Simulation summary

intermetallic Ta5Mo3 (I4mm) by DFT (r2SCAN) → length of lattice vector a 6.441 Å, c-axis lattice parameter 26.24 Å
strontium lanthanum cobalt hydride (SrLaCoH6) (F-43m) by rev-vdW-DF2 → DOS within ~0.4 eV of EF 0.329 states/eV per atom, spin polarization around the Fermi energy 12.93 %
Hf2ZrIrAu2Al3 (010) surface (Amm2), 5.8-Å-thick slab by hybrid DFT (HSE06) → calculated energy gap 0.00 eV
intermetallic Cu2PdCo4Ni (P4/mmm) by DFT (r2SCAN) → volume per atom 11.6 Å³/atom
barium strontium calcium oxide (Ba2SrCaO4) (P4/mmm) by HSE12 (remark: doubtful: it includes the strain energy of another functional's geometry) → E_mix (ref. Sr3CaO4 and Ba3CaO4, both Pm-3m) 29.93 meV per atom
α-cristobalite SiO2, Be on the Si site, site fraction 1/8 by DFT-PBEsol → substitution energy E_sub 6.33 eV
WNiSi (Pnma), (001) surface, 13.9 Å film by hybrid DFT (HSE06) (remark: doubtful: it includes the strain energy of another functional's geometry) → surface energy σ 2.90 J m-2
RbScGeBr6 (P312), Ti on the Sc site, site fraction 1/6 by hybrid DFT (HSE06) (remark: doubtful: it includes the strain energy of another functional's geometry) → substitution energy E_sub 1.85 eV
Fe3Pt5 (P2/m), Al substituting for Pt (site 4 of 4), 1 in 20 by PET-OMat-S (machine-learned potential) → substitution energy E_sub -1.13 eV
holmium copper silicide (HoCu2Si2) (I4/mmm), neutral Ho vacancy, 25-atom supercell by DFT (r2SCAN) → DOS within ~0.4 eV of EF 0.444 states/eV per atom, spin polarization around the Fermi energy -38.54 %, net spin magnetic moment per cell 15.51 Bohr magnetons, maximum local spin moment 3.844 Bohr magnetons
yttrium nickel aluminum germanide (Y3NiAl3Ge2) (P-62m), (10-10) surface plane, 6.0-Å-thick slab by r2SCAN+rVV10 → WF 3.40 eV
copper chromium telluride (CuCr2Te4) (I41/amd), Bi on the Cu site, site fraction 1/4 by optB86b-vdW → DOS within ~0.4 eV of EF 0.354 states/eV per atom, spin polarization around the Fermi energy 47.27 %, net spin magnetic moment per cell 22.46 Bohr magnetons, maximum local spin moment 3.075 Bohr magnetons
intermetallic Ti3Ni2Au3 (P-62m), Pt on the Au site, site fraction 1/9 by DFT (r2SCAN) → DOS within ~0.4 eV of EF 0.769 states/eV per atom
intermetallic Nb3MoCo3 (P6mm) by hybrid DFT (HSE06) → DOS within ~0.4 eV of EF 0.628 states/eV per atom
intermetallic Cu2InSn (100) surface (Pmmn), 8.2-Å-thick slab by DFT (r2SCAN) → calculated energy gap 0.00 eV
magnesium cadmium zinc oxide (MgCdZn4O6), thin film exposing the (100) face, thickness ≈ 13 Å, indexed as {001} in the underlying tetragonal cell, Sn substituted for the outermost Zn by TASK → E_vac − E_CBM 3.09 eV
intermetallic Zr2Co2Al (Immm) by DFT (r2SCAN) → volume per atom 15.8 Å³/atom
3R-CuAlO2, Bi on the Cu site, site fraction 1/13 by vdW-DF-cx (remark: doubtful: it includes the strain energy of another functional's geometry) → substitution energy E_sub 1.66 eV
intermetallic RuIr4Co3 (110) surface (P4/mmm), 5.6-Å-thick slab by DFT (r2SCAN) (remark: doubtful) → total magnetic moment per atom 0.92 Bohr magnetons per atom
nickel aluminum sulfide (NiAlS2) (I-42d), (110) surface plane, 7.3-Å-thick slab by DFT (r2SCAN) → total magnetic moment per atom 0.25 Bohr magnetons per atom
PtCu6 (R-3) by EAM (force field) → bulk modulus K 145 GPa
wolframite-type GaTaO4 (010) surface, 11.2-Å-thick slab by SOGGA (remark: doubtful: it includes the strain energy of another functional's geometry) → surface energy σ 1.39 J m-2
NaCrSe2 (P-3m1), Ni substituting for Cr, 1 in 9 by r2SCAN+rVV10 → substitution energy E_sub 2.07 eV
Ga6NPAs4 (Cm), neutral As-on-Ga antisite defect (site 4 of 6), 36-atom supercell by B3LYP → calculated max. energy gap near EF 1.469 eV, calculated energy separation between the highest filled and lowest empty states 1.469 eV